compound & case & functional & remark & result \\
\hline
a-InGaO (In:Ga = 1:2) & In atom (with a share of the trapped electrons; neighbours O at 2.09, 2.12, 2.14 and 2.60 Å; nearest metal Ga at 2.54 Å; 3.17 Å from the defect) at interstitial H (charge -1; as a hydroxyl; nearest metals Ga at 2.5 Å, In at 2.7 Å, Ga at 3.1 Å, In at 3.2 Å and Ga at 3.2 Å) & r2SCAN ΔSCF & not checked against measurements; a learned potential made the glass; the structure isn't a minimum in HSE06; metals trap two of the electrons, and in HSE06 such forms are almost never as stable as charge +1; includes a lasting rearrangement of the glass; without the cell's charged background, about 0.2 eV higher per unit of positive charge & core-level In 3d binding-energy shift (relative to its element's mean in the defect-free film) -0.38 eV \\
amorphous In2O3 capped with amorphous HfO2 & In atom (bonded to 5 O at 2.03 to 2.28 Å; 4.2 Å from the defect's centre; 3.1 Å into the amorphous In2O3 from the interface) at an O vacancy with added N (charge +5; 0.4 Å into the amorphous In2O3 from the interface) in a stack & PBEsol ΔSCF on HSE06 geometries & atoms' shifts narrowly missed their lab check; one small model of the interface; includes a wider rearrangement of the stack; an unsure alignment; atoms move off their sites; the passivant doesn't stay bonded at the defect; a lower structure may be missing & core-level In 3d binding-energy shift (relative to the mean line inside the amorphous In2O3 without the defect) 0.30 eV; initial-state part of the In 3d shift (relative to the mean line inside the amorphous In2O3 without the defect) 0.32 eV; final-state (screening) part of the In 3d shift (relative to the mean line inside the amorphous In2O3 without the defect) -0.02 eV \\
amorphous In-Ga-Zn oxide (In:Ga:Zn = 4:1:1) & In atom (with a share of the trapped electrons; neighbours O at 2.12, 2.20, 2.28 and 2.36 Å; nearest metal In at 3.16 Å; 1.87 Å from the defect) at an O vacancy holding one H (charge -1; as H on metal; the missing O was bonded to 4 In; nearest metals In at 1.9 Å, In at 1.9 Å, In at 2.2 Å, In at 2.7 Å and In at 3.9 Å) & LAK ΔSCF on r2SCAN geometries & not checked against measurements; a learned potential made the glass; it may ionize in a larger cell; metals trap two of the electrons, and in HSE06 such forms are almost never as stable as charge +1; without the cell's charged background, about 0.2 eV higher per unit of positive charge & core-level In 3d binding-energy shift (relative to its element's mean in the defect-free film) -0.56 eV \\
a-InZnO (In:Zn = 2:1) & nearest metal to an H on metal at an O vacancy holding two H (charge +2) & HSE06 ΔSCF on r2SCAN geometries & not checked against measurements; a learned potential made the glass; without the cell's charged background, about 0.2 eV higher per unit of positive charge; some sites include a lasting rearrangement of the glass & core-level In 3d binding-energy shift (relative to its element's mean in the defect-free film, mean over 6 sites where that is In) -0.04 eV; core-level In 3d binding-energy shift (relative to its element's mean in the defect-free film, lowest of 6 sites where that is In) -0.36 eV; core-level In 3d binding-energy shift (relative to its element's mean in the defect-free film, highest of 6 sites where that is In) 0.29 eV \\